[PET-OMAD-S (machine-learned potential)] Mn3Ir (P63/mmc, No. 194), +1.6% biaxial strain in the (11-20) plane, other dimensions held: E_strain = 11.96 meV atom⁻¹, mean in-plane stress (negative in compression) = 10.27 GPa
[DFT-r2SCAN] Si2GeSn (R3m, No. 160), +0.8% uniaxial strain along [1-100]: E_strain = 0.566 meV atom⁻¹, uniaxial stress σ (positive in tension) = 0.996 GPa
[PBE+D3(BJ)] CdI2-type SnSe2, -2.25% uniaxial strain along [1-100]: E_strain = 3.732 meV atom⁻¹, uniaxial stress σ (positive in tension) = -2.077 GPa
[MACE-MPA-0 (machine-learned potential)] Y2ScInN4 (I-4m2, No. 119), +1.5% biaxial strain in the (001) plane: E_strain = 5.823 meV atom⁻¹, mean in-plane stress (negative in compression) = 4.396 GPa
[MACE-MPA-0 (machine-learned potential)] Pt2PdNiSi4 (Pm, No. 6), +2.4% biaxial strain in the (100) plane: E_strain = 12.90 meV atom⁻¹, mean in-plane stress (negative in compression) = 5.742 GPa
[PET-OMat-S (machine-learned potential)] PtIrSi2 (Pmn21, No. 31), +2% biaxial strain in the (001) plane, other dimensions held: E_strain = 16.73 meV atom⁻¹, mean in-plane stress (negative in compression) = 8.594 GPa
[PET-OMAD-S (machine-learned potential)] Cu2ZrP2 (P-3m1, No. 164), +1.2% uniaxial strain along [0001]: E_strain = 1.120 meV atom⁻¹, uniaxial stress σ (positive in tension) = 1.976 GPa
[DFT-PBEsol] LiGaGe (P63mc, No. 186), +2% biaxial strain in the (0001) plane: E_strain = 6.488 meV atom⁻¹, mean in-plane stress (negative in compression) = 2.895 GPa
[MACE-MPA-0 (machine-learned potential)] ZrTi3N4 (R-3m, No. 166), +0.8% biaxial strain in the (0001) plane: E_strain = 1.807 meV atom⁻¹, mean in-plane stress (negative in compression) = 3.503 GPa
[rev-vdW-DF2] h-BN (P63/mmc), -1.5% biaxial strain in the (0001) plane: E_strain = 14.40 meV atom⁻¹, mean in-plane stress (negative in compression) = -17.51 GPa
[CHGNet 0.3.0+D3(BJ) (machine-learned potential)] Bi2TeI (R-3m, No. 166), +1.5% biaxial strain in the (0001) plane, other dimensions held: E_strain = 1.985 meV atom⁻¹, mean in-plane stress (negative in compression) = 0.545 GPa
[MACE-MPA-0 (machine-learned potential)] MnP-type PtGe (Pnma), +1.6% biaxial strain in the (001) plane: E_strain = 4.705 meV atom⁻¹, mean in-plane stress (negative in compression) = 2.728 GPa
[DFT-PBEsol] BaSr2O3 (P-3m1, No. 164), -3% uniaxial strain along [0001], other dimensions held: E_strain = 8.324 meV atom⁻¹, uniaxial stress σ (positive in tension) = -4.673 GPa
[DFT-PBEsol] ScGa3O6 (Cm, No. 8), +1% biaxial strain in the (001) plane: E_strain = 1.934 meV atom⁻¹, mean in-plane stress (negative in compression) = 3.077 GPa
[LAK] MgGeN2 (R3m, No. 160), +2% biaxial strain in the (0001) plane: E_strain = 10.15 meV atom⁻¹, mean in-plane stress (negative in compression) = 6.476 GPa
[PET-MAD-S 1.6 (machine-learned potential)] Ba2NbSnO6 (P4/mmm), -1.5% biaxial strain in the (001) plane: E_strain = 6.562 meV atom⁻¹, mean in-plane stress (negative in compression) = -5.164 GPa
[DFT-PBE] Sb2SeTe2, 2D form, -0.5% biaxial strain in its plane: E_strain = 0.417 meV atom⁻¹, mean in-plane 2D stress (positive = tensile) = -0.402 N/m
[MACE-MPA-0 (machine-learned potential)] NbMoPt2 (Pm, No. 6), -2% biaxial strain in the (001) plane: E_strain = 13.83 meV atom⁻¹, mean in-plane stress (negative in compression) = -6.912 GPa
[PET-OMAD-S (machine-learned potential)] AlGaAsP (Pmm2, No. 25), +2.4% biaxial strain in the (010) plane, other dimensions held: E_strain = 12.80 meV atom⁻¹, mean in-plane stress (negative in compression) = 3.808 GPa
[DFT-PBEsol] PbSnSSe (R3m), +1% biaxial strain in the (0001) plane: E_strain = 1.140 meV atom⁻¹, mean in-plane stress (negative in compression) = 0.778 GPa
[DFT-PBEsol] In2Al2PBi3 (Pmm2, No. 25), -2.4% biaxial strain in the (010) plane: E_strain = 9.433 meV atom⁻¹, mean in-plane stress (negative in compression) = -2.000 GPa
[rigid-ion Morse (force field)] Ca2MgZn3O6 (R3), -1% biaxial strain in the (0001) plane: E_strain = 0.932 meV atom⁻¹, mean in-plane stress (negative in compression) = -1.114 GPa
[GFN1-xTB (tight binding)] W3MoSe8 (Pmm2), +1% biaxial strain in the (010) plane: E_strain = 2.285 meV atom⁻¹, mean in-plane stress (negative in compression) = 1.855 GPa
[MACE-MPA-0 (machine-learned potential)] In2O3 (P3121, No. 152), -1% biaxial strain in the (11-20) plane: E_strain = 1.904 meV atom⁻¹, mean in-plane stress (negative in compression) = -2.438 GPa